With HSE06, we obtain for neutral Rh_Au in Nb₆RhAu (Pm3̄) (32-atom cell, chemical potentials of the pure elements) (remark: doubtful: it includes the strain energy of another functional's geometry) a defect formation energy of -1.03 eV.
Calculations on Na_Zr in MAX-phase Zr₂InN (substitution level 1/16) with HSE06 yield a ΔE_sub of 2.26 eV.